First-principles data

Calculations on Al4N3P [Cm] with SCAN (remark: doubtful: it includes the strain energy of another functional's geometry) yield a formation energy of -1.17 eV/atom.

Calculations on HgNa2K2As2 [R-3m] with HSE yield a formation energy of -0.47 eV/atom.

Calculations on AlIn2P3 [P6322] with r²SCAN yield a formation energy of -0.09 eV/atom.

With r²SCAN, we obtain for Cs3OI [Pm-3m] a formation energy of -1.44 eV/atom.

With r²SCAN, we obtain for Zn4HfMg [P6/mmm] a formation energy of -0.23 eV/atom.

Calculations on InRh2Cd [Fm-3m] with DFT-LDA yield a formation energy of -0.33 eV/atom.

Calculations on Al4Zn3Sr2Si [P-4m2] with mBEEF (remark: doubtful: it includes the strain energy of another functional's geometry) yield a formation energy of -0.26 eV/atom.

With BEEF-vdW, we obtain for DyKTe2 [R-3m] (remark: doubtful: it includes the strain energy of another functional's geometry) a formation energy of -1.35 eV/atom.